DFT results

Task: estimate the r²SCAN+rVV10 result for the (001) NiCu₈ surface [I4/mmm, no. 139] (film thickness 3.6 Å).
Answer: density of states within about 0.2 eV of the Fermi energy 0.452 states/eV per atom

Task: estimate the DFT (LDA) result for a (010) film of WPt₃Ni (approximately 14 Å thick, indexed in the ordered unit cell, with Ir on the outermost Pt sites).
Answer: density of states within about 0.2 eV of the Fermi energy 0.981 states/eV per atom

Task: estimate the DFT-PBEsol result for a (110) film of Sc₄Ru₃Si (approximately 9 Å thick, indexed in the ordered unit cell, with Os on the outermost Ru sites).
Answer: density of states within about 0.2 eV of the Fermi energy 0.843 states/eV per atom

Task: estimate the HSE12s result for the (100) WTi₃C₄ surface [I4/mmm, no. 139] (film thickness 8.6 Å).
Answer: density of states within about 0.2 eV of the Fermi energy 0.192 states/eV per atom

Q: What does DFT (r2SCAN) give for the (001) MgIn₂ surface [C2/c, no. 15] (film thickness 20.6 Å)?
A: The density of states within about 0.2 eV of the Fermi energy is 0.367 states/eV per atom.

Task: estimate the hybrid DFT (HSE06) result for the (10-10) surface of Sc3RhAl3Sn2 [P-62m] (18.0 Å film).
Answer: density of states within about 0.2 eV of the Fermi energy 0.272 states/eV per atom

Task: estimate the DFT-PBEsol result for the (100) Ta₄NbGe₃ surface [I4/mcm, no. 140] (film thickness 10.1 Å).
Answer: density of states within about 0.2 eV of the Fermi energy 0.775 states/eV per atom

Q: What does DFT-PBEsol give for the (101̄1) Ta₃C₂ surface [R3̄c, no. 167] (film thickness 9.0 Å)?
A: The density of states within about 0.2 eV of the Fermi energy is 0.544 states/eV per atom.

Q: What does DFT (LDA) give for Sn₃Se₄ [C2/m, no. 12]?
A: The density of states within about 0.2 eV of the Fermi energy is 0.407 states/eV per atom.

Q: What does HISS give for the (101) RhPt₄Al₅ surface [P4/m, no. 83] (film thickness 11.3 Å)?
A: The density of states within about 0.2 eV of the Fermi energy is 0.252 states/eV per atom.

Q: What does vdW-DF2 give for the (110) surface of Ru3Pt5 [P4/mmm] (9.6 Å film) (remark: doubtful)?
A: The density of states within about 0.2 eV of the Fermi energy is 1.416 states/eV per atom.

Q: What does TM give for the (101̄1) Hf₅N₄ surface [R3̄m, no. 166] (film thickness 11.0 Å) (remark: doubtful: the cells may differ in a second way, such as a distortion that only some of them made, so their differences needn't come from the stated change)?
A: The density of states within about 0.2 eV of the Fermi energy is 0.455 states/eV per atom.

Q: What does r²SCAN+SOC give for the (010) V₃W₃Mo surface [P1̄, no. 2] (film thickness 12.6 Å)?
A: The density of states within about 0.2 eV of the Fermi energy is 0.806 states/eV per atom.

Task: estimate the HISS+SOC result for Ni₂GaGe₂ [Pmmn, no. 59].
Answer: density of states within about 0.2 eV of the Fermi energy 0.211 states/eV per atom

Q: What does DFT (r2SCAN) give for La₄CoBi₂ [I4/mmm, no. 139]?
A: The density of states within about 0.2 eV of the Fermi energy is 0.702 states/eV per atom.

Q: What does DFT-PBEsol give for the (112̄0) HfNbInC surface [P3̄m1, no. 164] (film thickness 8.1 Å)?
A: The density of states within about 0.2 eV of the Fermi energy is 0.667 states/eV per atom.

Task: estimate the mTASK result for the (110) RuRh₂Pd surface [P4/mmm, no. 123] (film thickness 5.7 Å) (remark: doubtful).
Answer: density of states within about 0.2 eV of the Fermi energy 1.115 states/eV per atom

Task: estimate the hybrid DFT (HSE06) result for Hf4AuGeN2 [P-6m2].
Answer: density of states within about 0.2 eV of the Fermi energy 0.293 states/eV per atom

Task: estimate the DFT (r2SCAN) result for the (010) Ti₄Mo surface [P2₁/m, no. 11] (film thickness 6.5 Å).
Answer: density of states within about 0.2 eV of the Fermi energy 1.717 states/eV per atom

Task: estimate the DFT-PBEsol result for the (010) surface of Nb5Al [Cmmm] (13.6 Å film).
Answer: density of states within about 0.2 eV of the Fermi energy 1.030 states/eV per atom

Q: What does DFT (r2SCAN) give for the (110) AgInSn surface [F4̄3m, no. 216] (film thickness 9.3 Å)?
A: The density of states within about 0.2 eV of the Fermi energy is 0.322 states/eV per atom.

Task: estimate the DFT (r2SCAN) result for the (100) surface of InGa2N2As [Imm2] (5.2 Å film).
Answer: density of states within about 0.2 eV of the Fermi energy 0.084 states/eV per atom

Task: estimate the r²SCAN+rVV10 result for the (010) Nb₅Cr surface [Cmmm, no. 65] (film thickness 6.7 Å) (remark: doubtful).
Answer: density of states within about 0.2 eV of the Fermi energy 1.205 states/eV per atom

Q: What does DFT (r2SCAN) give for the (100) surface of LaFeSn3 [I4mm] (4.7 Å film)?
A: The density of states within about 0.2 eV of the Fermi energy is 0.388 states/eV per atom, the spin polarisation near the Fermi level is -54.39 % and the highest spin moment of any atom is 2.856 μB.